Simulation summary

compound  symmetry  case  functional  result
tetragonal Cd<sub>2</sub>NF  I4<sub>1</sub>/amd, No. 141  -  HSE06+D3  net magnetization 0.0 μB/atom
cubic BiEr<sub>4</sub>Sb<sub>3</sub>  Pm-3m, No. 221  -  DFT-r2SCAN  shear modulus of elasticity 42 GPa; tensile modulus 104 GPa
orthorhombic strontium monogermanide(102)  P2<sub>1</sub>2<sub>1</sub>2<sub>1</sub>, No. 19  -  DFT-r2SCAN  surface energy per unit area 0.6 J/m2
Ga4Ir5SiO20  Cmmm  -  DFT-r2SCAN  net magnetization 0.0 μB/atom
ScTi2Tc4  R-3m  (10-10) surface  DFT-r2SCAN  work function Φ 3.8 eV
monoclinic ordered In<sub>0.8</sub>Ga<sub>0.2</sub>As  P2<sub>1</sub>, No. 4  -  DFT-HSE06  formation enthalpy -0.4 eV per atom
monoclinic ScMgLaSrLi<sub>2</sub>N<sub>4</sub>  P2<sub>1</sub>, No. 4  -  DFT-r2SCAN  formation enthalpy -1.1 eV per atom
orthorhombic ordered Sb<sub>2</sub>Te<sub>0.5</sub>Se<sub>2.5</sub>  Pmn2<sub>1</sub>, No. 31  -  r2SCAN+rVV10  net magnetization 0.0 μB/atom
ScHf3Pt4Ge4  P-43m  -  DFT (LDA)  formation enthalpy -1.0 eV per atom
monoclinic SnCd<sub>8</sub>Mg<sub>7</sub>Si<sub>16</sub>P<sub>32</sub>  P2, No. 3  -  r2SCANh  calculated band gap with SOC 0.75 eV; density 3.24 g/cm³; formation energy ΔE<sub>cp</sub> relative to the most competing phases 22 meV atom⁻¹
tetragonal Sn<sub>2</sub>Pt<sub>4</sub>La<sub>7</sub>  I4cm, No. 108  -  DFT-r2SCAN  formation enthalpy -1.1 eV per atom
Pb5ZrTi4O15  Cmm2  -  DFT-r2SCAN  formation enthalpy -2.6 eV per atom